DFT results

At the PBEsol on HSE06 geometries level, a C–C defect pair (C_{N}–C_{N}) in beta-Si3N4 (P63/m) (charge -1, spin 1/2, on the N site with 3 Si at a mean 1.73 Å and the N site with 3 Si at a mean 1.73 Å, about C3h symmetry, nucleus: N with 3 Si at 1.73 to 1.76 Å, 2.94 Å from the atom with the most spin, mean of 6 alike) (remark: this charge is never the stable one) shows an a_iso(¹⁴N) of 2.00 MHz, a ¹⁴N anisotropic hyperfine constant b (A∥ = a + 2b) of 0.44 MHz, a quadrupolar coupling constant CQ for nitrogen-14 of -2.13 MHz and a site spin magnetisation (Voronoi-cell integration) of 0.008 electrons.